Simulation summary

With PBEsol, we obtain for Pb substituting for Si (4-fold site) in La2Pt4AlSi3 (space group C222) (1 in 9) a ΔE_sub of 1.59 eV.
Calculations on a two-dimensional (2D) nanosheet of Hf2S3Se (space group Pm) (N = 2 layers) with HSE06+D3 (remark: doubtful) yield an electron affinity of 4.93 eV.
With r2SCAN, we obtain for MgZrRh(010) (space group Pnma) (9.4 Å thick film) a ⟨d_NN⟩ of 2.625 Å, a vertical distance between the film's topmost and bottommost nuclei of 7.328 Å and a closest atom–atom distance of 2.568 Å.
With MS-PBEl, we obtain for a neutral missing Se atom (VSe) in La3SeO3 (space group R-3) (vs. pure elements, 28 atoms/cell) (remark: doubtful: it includes the strain energy of another functional's geometry) an E_f of 4.52 eV.
Calculations on a neutral missing Au atom (VAu) in CaAuCuGe2 (space group I-4m2) (vs. pure elements, 25 atoms/cell) with r²SCAN-L (remark: doubtful: it includes the strain energy of another functional's geometry) yield an E_f of 0.47 eV.
Calculations on Zn substituting for Al (next to 12 Al) in AuAl7 (space group Fm-3m) (1 in 56) with vdW-DF2 (remark: doubtful) yield a D(E) averaged from about 0.4 eV below to about 0.4 eV above E_F of 0.423 states/eV per atom.
Calculations on Cu2Ni4Pd (space group Cm) with r2SCAN yield a magnetic moment per atom of 0.38 Bohr magnetons per atom.
Calculations on Sc3Ni4Ge2Si2 (space group Immm) with PBEsol yield a D(E) averaged from about 0.4 eV below to about 0.4 eV above E_F of 0.521 states/eV per atom, a G_H of 93.76 GPa, a Hill-averaged Young's modulus of 232.1 GPa and a polycrystalline Poisson's ratio ν (Hill average) of 0.238.